SiF* on Si-terminated TaSi$_{2}$(10-12) by r2SCAN+rVV10//rev-vdW-DF2 (remark: the same calculation in rev-vdW-DF2 missed its lab check) -> formation energy (against HF(g), SiH4(g) and H2(g)) -1.83 eV
yttrium-doped Hf$_{0.5}$Zr$_{0.5}$O$_{2}$ in the polar Pca2_1 phase, Y on 6.25% of cation sites with compensating V_O on 1.56% of O sites, clamped to the polar phase's (111) plane at -3% biaxial strain, in its own lowest orientation, one quasi-random Hf15Zr15Y2O63 cell by r2SCAN+rVV10 (remark: not checked against measurements) -> theoretical band gap (counting any defect levels) 3.78 eV
clean Ru(0001), reaction [C4H9S]* + Ta(NMe2)5 → NMe2* + [C4H9S]Ta(NMe2)4 (Ta(NMe2)5 = pentakis(dimethylamido)tantalum) at a full inhibitor layer of butanethiol (bound by BuSH → C4H9S* + ½ H2; 5.7 per nm²), 1.57 nm² cell, gas at 10 Pa by transition-state theory on rev-vdW-DF2//r2SCAN+rVV10 (remark: not checked against measurements; a surface atom is drawn up, over an unknown barrier; an inhibitor lifts off the surface, over an unknown barrier; from a constrained structure, not a true saddle; with estimated vibrations) -> log10 of the rate constant of the reaction from the adsorbed state in s⁻¹ (250 °C) -71.5
an isolated pair of neutral S and Y atoms, lowest electronic state found, relative to the separate atoms by scalar-relativistic CCSD(T) (remark: not checked against measurements) -> interaction energy (0.2 Å apart) 11401.3 eV, interaction energy (0.25 Å apart) 6981.8 eV, interaction energy (0.3 Å apart) 4557.7 eV, interaction energy (0.35 Å apart) 3153.5 eV, interaction energy (0.4 Å apart) 2281.2 eV, interaction energy (0.45 Å apart) 1658.5 eV